Pr-doped monoclinic ZrO2 (P21/c) with Pr on 18.8% of cation sites and charge-compensating vacancies on 4.69% of O sites, relaxed lattice parameters and positions (zero stress), one Zr26Pr6O61 SQS, no configurational averaging
functional: DFT (LDA)
remark: not checked against measurements
orientationally averaged ε∞: 5.10

cadmium-doped AlSb (F-43m) with a dopant concentration of 2.7×10²⁰ atoms/cm³ (1.56% of the aluminum replaced), periodic dopant array, charge state q = 0, cell fixed to the undoped r2SCAN+rVV10 lattice, no SOC
functional: LAK on r2SCAN geometries
remark: the same calculation in HSE06 missed its lab check
calculated shift in bandgap energy from the undoped to the doped crystal (host-like band edges): -0.064 eV

ZrO2 (polar orthorhombic, No. 29) doped with Ca and Nb on 6.25% and 12.5% of the cation sites respectively, relaxed lattice parameters and positions (zero stress), one Zr26Nb4Ca2O64 SQS, no configurational averaging
functional: DFT-r2SCAN
mean static k value at fixed strain: 29.5
static k value along the long a-axis at fixed strain: 23.3
static relative permittivity εr along the b axis at constant strain: 34.1
clamped static relative permittivity along the polar axis c: 31.1

SiO2(101) (α-cristobalite, single SiOH: 4.9 nm⁻²), Cl atom (in Cl3HSW; bonded to W; accepting 2 H bonds from O; one of 3 alike) of the adsorbed product of the step O-WCl4* + H2S → O-WCl3(SH)* + HCl (earlier: WCl5 binds at O-H and loses Cl as HCl), coverage 0.61 × 10¹⁴ cm⁻²
functional: r2SCAN ΔSCF on r2SCAN+rVV10 geometries
remark: its lab check passed, but had no case like this; the product may have lower forms
BE(Cl 2p3/2) relative to E_vac of the surface prior to adsorption (single-line experimental calibration): 205.16 eV

diamond cubic Si (Fd-3m), interstitial N next to interstitial O, net spin 1 μB at charge 0 and 0 μB at charge -1
functional: HISS
remark: one charge is never the lowest (negative U); such values missed their lab check
reorganization energy in charge state 0, from the optimized geometry of charge state -1: 0.28 eV
Huang–Rhys factor in charge state 0, starting from the geometry of charge state -1: 13
accepting-mode phonon energy ħΩ for charge state 0, along the 0/-1 configuration coordinate: 22 meV
reorganization energy in charge state -1, from the optimized geometry of charge state 0: 0.21 eV
Huang–Rhys factor in charge state -1, starting from the geometry of charge state 0: 10
accepting-mode phonon energy ħΩ for charge state -1, along the 0/-1 configuration coordinate: 21 meV

InAl3P4 (#215), point defect Ti_In, ordered phase of the alloy
functional: DFT-HSE06
remark: less sure for a partly filled d or f shell; the host's gap may be too narrow; this method missed its lab check
(1+/0) donor level above the valence band: 0.88 eV
(1+/0) donor level below the conduction band: 1.52 eV
(0/1-) acceptor level above the valence band: 1.96 eV
(0/1-) acceptor level below the conduction band: 0.44 eV

rutile TiO2 (#136), point defect Y_Ti, spin state with total moment 1 μB for defect charge 0 and 0 μB for defect charge -1
functional: HISS
remark: depends on the cell's size; the host also self-traps holes; such values missed their lab check
Franck-Condon photoionization energy for hole release from charge 0: 2.39 eV

amorphous GaZnO_x (Ga/Zn = 1/1), O atom (bonded to 1 Ga and 3 Zn; 2.69 Å from the defect) at interstitial H (charge -1; as H on metal; nearest metals Zn at 1.7 Å, Zn at 1.7 Å, Ga at 3.1 Å, Ga at 3.2 Å and Ga at 3.4 Å)
functional: LAK on r2SCAN geometries
remark: such values missed their lab check; a learned potential made the glass; usually not the lowest form at this charge
¹⁷O quadrupole coupling C_Q (eQV_zz/h): 3.07 MHz

clean AlN(10-10), surface N atom (bonded to 3 Al, and to Hf of the adsorbate; level with the adsorbate-free surface's top heavy atom) beside intact adsorbed Hf(NEtMe)4, coverage 0.59 × 10¹⁴ cm⁻²
functional: PBEsol ΔSCF on r2SCAN+rVV10 geometries
remark: its lab check passed, but had no case like this; partly dissociated, with a bond stretched by over 18%; at best metastable, as a reacted form is lower
BE(N 1s) relative to E_vac of the surface prior to adsorption (single-line experimental calibration): 401.11 eV
nitrogen 1s core-electron binding energy shift (ΔCEBE) from the same level in the substrate: -0.25 eV

adsorbed Bi2 cluster on fully H-capped 4H-SiC(0001) (one Si–H bond per top-layer Si), lowest total energy among the structures sampled, no cluster-surface reaction
functional: DFT-PBEsol
remark: the same calculation in r2SCAN+rVV10 missed its lab check; rests on an intact structure that is metastable against reacting with the surface
cluster binding energy per atom vs. separated adatoms on the surface (positive = bound): 1.50 eV
adatom detachment energy (one atom, final state an isolated adatom): 3.01 eV

gaseous ReS3, name: rhenium trisulfide
functional: binary-encounter-Bethe (BEB) theory on G0W0 levels//ωB97X-D3(BJ)
remark: not checked against measurements
total electron ionization cross section at 70 eV: 16.8 Å²
total electron ionization cross section at 100 eV: 15.8 Å²
total electron ionization cross section at 200 eV: 11.9 Å²
total electron ionization cross section at 500 eV: 6.72 Å²
total electron ionization cross section at 1000 eV: 4.01 Å²

a regular Zn-O bond near the interface of amorphous Al2O3 on ZnO(11-20), 0.1 Å into the ZnO from interface 1, total charge 0, reaction: Zn-O + H2 → Zn-H + H-O
functional: r2SCAN+rVV10 + transition-state theory with a kT/h prefactor
remark: one path at one site in one model; the reactants have a lower arrangement; not checked against measurements
lg(kf/s⁻¹), ZPE-corrected, at 125 °C: 10.6
lg(kf/s⁻¹), ZPE-corrected, at 400 °C: 11.7

Zn4SeS3 (P-43m), Ce on Zn's site, an ordered alloy
functional: G0W0@r2SCAN + r2SCAN relaxation energies
remark: less sure for a partly filled d or f shell; a charge may not be stable; the host's gap may be too narrow; a doubtful quasiparticle; not converged with the cell's size; not checked against measurements
(2+/1+) double donor level above the valence band: 0.29 eV

perovskite-type CaTiO3 co-doped on the Ti sublattice with 1 Zn and 2 Ta per 8 formula units, most favorable arrangement found, cell and ions relaxed, space group P1, referred to pseudo-cubic axes a ≤ b ≤ c
functional: PBEsol on r2SCAN+rVV10 geometries
remark: not checked against measurements
site-averaged aa component of the Zn Born effective charge tensor: 2.79 e
mean Born effective charge Z*bb of Zn: 2.80 e
average dynamical effective charge of zinc in the c direction: 2.94 e
site-averaged aa component of the Ta Born effective charge tensor: 6.86 e
mean Born effective charge Z*bb of Ta: 6.90 e
average dynamical effective charge of tantalum in the c direction: 7.71 e

the transition state of the gas-phase protolysis AlF3 + HBr → AlBrF2 + HF, singlet path
functional: ωB97X-D3(BJ)
breaking aluminum–fluorine bond distance: 1.77 Å
MBO of the breaking Al–F bond: 0.75
breaking hydrogen–bromine bond distance: 1.62 Å
MBO of the breaking H–Br bond: 0.59
Al-Br distance (forming bond): 2.45 Å
Mayer bond order of the developing aluminum–bromine bond: 0.66

clean Nb(110) surface after uptake of 3.3 F atoms/nm², 0.92 nm² supercell
functional: r2SCAN+rVV10
remark: from a provisional projection
initial mean ICOHP of intact Nb–Nb backbonds, surface Nb later bonded to 1 added F: -2.13 eV
average back-bond ICOHP to Nb after surface modification (unbroken bonds, surface Nb with 1 added F): -2.01 eV

zinc-blende AlAs (#216), point defect Cr_Al, spin state with total moment 2 μB for defect charge +1 and 3 μB for defect charge 0
functional: DD-r2SCAN
remark: may be a broken-symmetry spin state
(1+/0) donor level above the valence band: 0.48 eV
(1+/0) donor level below the conduction band: 1.87 eV

Pt (#225), interstitial Br (Br_i) diffusion
functional: DFT-r2SCAN
remark: not checked against measurements; run without spin, though r2SCAN would give the crystal moments; the small cell strains the interstitial, raising its energy; the small cell strains the saddle, raising its energy
activation barrier for 3D migration neglecting zero-point vibrational energy: 0.48 eV
zero-point-corrected energy barrier to three-dimensional migration: 0.46 eV

SiH2Cl2 adsorbed on Si-terminated PtSi(011) (axes b < a < c) precovered with 4.4 PF3 per nm², supercell area of 1.58 nm²
functional: r2SCAN+rVV10//rev-vdW-DF2
remark: the same calculation in rev-vdW-DF2 missed its lab check on clean surfaces; the layer has a lower arrangement that the search missed; the search may have missed a lower arrangement of the layer
adsorption energy E_ads (negative = bound): -0.29 eV
shift in adsorption energy vs. the clean surface (positive if weaker): 0.12 eV

ML PtS2 atop polar ML CuGaP2Se6, PtS2(√3×√3)/polar layer(1×1), interlayer twist 30°, polar layer strained to commensurability, its Cu-free face at the interface, its dipole away from the interface
functional: optB86b-vdW
remark: not checked against measurements; the polarity is only the starting one, as the polar layer doesn't keep both
valence band maximum of PtS2 relative to that of the polar layer: -0.934 eV
vacuum-aligned VBM of PtS2 (vacuum taken below the polar layer): -5.939 eV
conduction band offset of PtS2 relative to the polar layer: 0.054 eV
conduction band minimum of PtS2 relative to the vacuum level below the polar layer: -4.285 eV

Tm-doped monoclinic Hf0.5Zr0.5O2 (P21/c) with Tm on 6.25% of cation sites and charge-compensating vacancies on 1.56% of O sites, relaxed lattice parameters and positions (zero stress), one Hf15Zr15Tm2O63 SQS, no configurational averaging
functional: r2SCAN+rVV10
mean atomic charge of Tm from Bader analysis: 2.21 e
mean atomic charge of Hf from Bader analysis: 2.72 e
mean atomic charge of Zr from Bader analysis: 2.68 e
mean atomic charge of O from Bader analysis: -1.35 e

elementary step RuCl2(CO)3* → RuCl(CO)3* + Cl* on CH3-covered Ru(0001) with 3.9 preadsorbed CH3 per nm², supercell area of 1.02 nm²
functional: optB88-vdW//rev-vdW-DF2
remark: the same calculation in rev-vdW-DF2 missed its lab check on clean surfaces' barriers
transition-state energy relative to the gas-phase reactant: -4.38 eV
transition-state energy relative to that on the clean surface, both referenced to the gas phase: 0.34 eV

SiCl4* scission to SiCl3* + Cl* on Si-terminated CoSi2 (111) precovered by 9.0 Cl nm⁻², supercell area of 1.12 nm²
functional: r2SCAN+rVV10//rev-vdW-DF2
remark: the same calculation in rev-vdW-DF2 missed its lab check on clean surfaces' barriers; the surface itself rearranges; the barrier may be too high, as the path starts above the reactants' lowest state; the saddle has no imaginary mode on a rigid slab; the layer rearranges into a higher form than its reference, and a lower one may exist; may include a further rebuilding of the surface; the saddle is mainly another motion than the bond's breaking
activation energy from the adsorbed reactant: 4.04 eV

zinc-blende GaAs (F-43m), Si on Ga's site next to Zn on Ga's site, charge 0, Cs symmetry
functional: PBEsol at r2SCAN's lattice
⟨d(Si–As)⟩ (defect Si, 4 neighbors, 64-site cell, 1 k-point): 2.401 Å

wurtzite BeO, V_O–H_i center, charge -1, Cs symmetry, local vibrational mode: the highest of 3
functional: RPBE at r2SCAN's lattice
vibrational frequency in the harmonic approximation: 2348 cm⁻¹

amorphous oxide with a metal composition of In:Ga:Zn = 1:4:1, O atom (bonded to 3 Ga and 1 Zn at 1.86 to 2.26 Å), quenched structure 3, no defects
functional: LAK on r2SCAN geometries
remark: such values missed their lab check; a learned potential made the glass
¹⁷O quadrupole coupling C_Q (eQV_zz/h): 3.23 MHz

polar orthorhombic (Pca21) ZrO2, clamped to the polar phase's (101) plane at +1% biaxial strain, in its own lowest orientation
functional: DFT (LDA)
remark: not checked against measurements
calculated energy gap: 3.86 eV

reactant-side complex on the gas-phase abstraction pathway from Ga(C2H5)3 + F to Ga(C2H4)(C2H5)2 + HF, spin multiplicity 2
functional: PW6B95-D3(BJ)//ωB97X-D3(BJ)
remark: not checked against measurements
ΔH_298 with respect to the isolated reactants: -315.9 kJ mol⁻¹

surface step Ir(CO)* → Ir* + CO* on the Al/Ir-terminated (110) facet of IrAl at 6.8 Al(CH3)/nm² precoverage, supercell area of 1.02 nm²
functional: harmonic transition-state theory on RPBE//rev-vdW-DF2
remark: the barrier may be too high, as the path starts above the reactants' lowest state
log10 of the forward rate coefficient in s⁻¹ at 200 °C: -22.2
log10 of the forward rate coefficient in s⁻¹ at 300 °C: -16.1
log10 of the forward rate coefficient in s⁻¹ at 400 °C: -11.9

amorphous InGaZnO4, O atom (bonded to 1 In, 1 Ga and 1 Zn; 3.65 Å from the defect) at an O vacancy holding one H (charge -1; as H on metal; the missing O was bonded to 2 Ga and 1 Zn; nearest metals Ga at 1.4 Å, Zn at 1.9 Å, Ga at 2.3 Å, Ga at 3.0 Å and Zn at 3.4 Å)
functional: DFT-r2SCAN
remark: not checked against measurements; a learned potential made the glass; it may ionize in a larger cell; metals trap two of the electrons, and in HSE06 such forms are almost never as stable as charge +1; without the cell's charged background, about 0.2 eV higher per unit of positive charge; with the core hole its sign may differ
O 1s BE shift (initial state only) vs. mean O BE of the defect-free film: -0.30 eV
initial-state O 1s core-level binding energy shift relative to the same atom in the defect-free structure: -0.12 eV

gaseous InF2I, name: difluoroiodoindium
functional: G0W0@ωB97X-D3(BJ)//ωB97X-D3(BJ)
remark: not checked against measurements
binding energy of occupied level 8 counted down from the HOMO, degenerate levels counted once: 26.5 eV
binding energy of occupied level 9 counted down from the HOMO, degenerate levels counted once: 35.2 eV

amorphous InZnO_x (In/Zn = 2/1), In atom (bonded to 6 O; 3.05 Å from the defect) at an O vacancy holding two H (charge +2; as one H on metal and a hydroxyl; the missing O was bonded to 4 In; nearest metals In at 1.9 Å, In at 2.0 Å, In at 2.4 Å, In at 2.6 Å and In at 3.3 Å)
functional: HSE06 on r2SCAN geometries
remark: such values missed their lab check, which had only other elements; a learned potential made the glass; includes a lasting rearrangement of the glass
¹¹⁵In C_Q: -106 MHz